DFT-HSE06 run on K₂ZnO₂ in Ibam finished: computed direct gap Eg^dir = 3.81 eV
r2SCAN+D4 run on Hg₃AlCl₄ in P1̄ finished: computed direct gap Eg^dir = 1.05 eV
DFT-HSE06 run on Ba₂LuNbO₆ in C2/m finished: computed direct gap Eg^dir = 4.54 eV
HSEsol run on cesium lead bromide in C2/m finished: computed direct gap Eg^dir = 3.71 eV, calculated density = 4.75 g cm⁻³, formation energy with respect to competing phases = 22 meV per atom; vs experiment: CsPbBr3 (orthorhombic, Pnma): density = 4.86 g/cm³
DFT-HSE06 run on Cs₆Tl₂Pb₇ in P1 finished: computed direct gap Eg^dir = 1.16 eV
DFT-r2SCAN run on cubic potassium borohydride in F4̄3m finished: computed direct gap Eg^dir = 6.81 eV
DFT-HSE06 run on K₂P₃ in Fddd finished: computed direct gap Eg^dir = 1.65 eV
DFT-PBE run on Na₂AuP in Cmcm finished: computed direct gap Eg^dir = 0.35 eV